First-principles data

According to r2SCAN+rVV10, SiMe3Cl adsorbed on graphite(0001) (coverage 0.77 per nm², intact) (remark: not checked against measurements) has an adsorption energy (negative if bound) of -0.40 eV.